Computed values

tetragonal ScInN2 (P4/mmm), -1% uniaxial strain along [110] / r2SCAN meta-GGA / lowest zone-center optical phonon frequency (negative if imaginary) 157.2 cm⁻¹
Al3InAs4 (P-43m), on the lattice of InGa3As4 / PBE+D3 / lowest zone-center optical phonon frequency (negative if imaginary) 67.52 cm⁻¹
rhombohedral Zr5CN4 (R-3m) / PET-OMat-S (machine-learned potential) / lowest zone-center optical phonon frequency (negative if imaginary) 98.25 cm⁻¹
rhombohedral Al2AsSb (R3m), +1.5% biaxial strain in the (0001) plane / PET-OMat-S (machine-learned potential) / lowest zone-center optical phonon frequency (negative if imaginary) 59.46 cm⁻¹
tetragonal Al2PAs (P-4m2), +5.4% shear strain between [100] and [001] / MS2 / lowest zone-center optical phonon frequency (negative if imaginary) 128.4 cm⁻¹
Hf3TaTi4Si8 (Pm) / PET-OMat-S (machine-learned potential) / lowest zone-center optical phonon frequency (negative if imaginary) 95.83 cm⁻¹
rhombohedral KNbSe3 (R3m) / DFT-LDA / lowest zone-center optical phonon frequency (negative if imaginary) 13.56 cm⁻¹
GaB3N2P2 (Pmm2) / MACE-MPA-0+D3(BJ) (machine-learned potential) / lowest zone-center optical phonon frequency (negative if imaginary) -135.6 cm⁻¹